Calculated properties

[r2SCAN] Ca122 (space group I4/mmm): phonon contribution to the Helmholtz free energy (T = 50 K) = 30 meV atom⁻¹, phonon contribution to the Helmholtz free energy (T = 100 K) = 26 meV atom⁻¹, phonon contribution to the Helmholtz free energy (T = 200 K) = 7 meV atom⁻¹, phonon contribution to the Helmholtz free energy (T = 298 K) = -24 meV atom⁻¹, phonon contribution to the Helmholtz free energy (T = 600 K) = -160 meV atom⁻¹, phonon contribution to the Helmholtz free energy (T = 1000 K) = -400 meV atom⁻¹
[r2SCAN] Li₄Sr₃Ge₂N₆ (space group C2/m): phonon contribution to the Helmholtz free energy (T = 50 K) = 65 meV atom⁻¹, phonon contribution to the Helmholtz free energy (T = 100 K) = 63 meV atom⁻¹, phonon contribution to the Helmholtz free energy (T = 200 K) = 54 meV atom⁻¹, phonon contribution to the Helmholtz free energy (T = 298 K) = 36 meV atom⁻¹, phonon contribution to the Helmholtz free energy (T = 600 K) = -52 meV atom⁻¹, phonon contribution to the Helmholtz free energy (T = 1000 K) = -225 meV atom⁻¹
[r2SCAN+rVV10] Na₂SrMgBi₂ (space group Pmc2₁): phonon contribution to the Helmholtz free energy (T = 50 K) = 20 meV atom⁻¹, phonon contribution to the Helmholtz free energy (T = 100 K) = 13 meV atom⁻¹, phonon contribution to the Helmholtz free energy (T = 200 K) = -15 meV atom⁻¹, phonon contribution to the Helmholtz free energy (T = 298 K) = -54 meV atom⁻¹, phonon contribution to the Helmholtz free energy (T = 600 K) = -220 meV atom⁻¹, phonon contribution to the Helmholtz free energy (T = 1000 K) = -499 meV atom⁻¹
[r2SCAN] Sr₃AlO₄F (space group I4/mcm): phonon contribution to the Helmholtz free energy (T = 50 K) = 55 meV atom⁻¹, phonon contribution to the Helmholtz free energy (T = 100 K) = 53 meV atom⁻¹, phonon contribution to the Helmholtz free energy (T = 200 K) = 41 meV atom⁻¹, phonon contribution to the Helmholtz free energy (T = 298 K) = 19 meV atom⁻¹, phonon contribution to the Helmholtz free energy (T = 600 K) = -83 meV atom⁻¹, phonon contribution to the Helmholtz free energy (T = 1000 K) = -276 meV atom⁻¹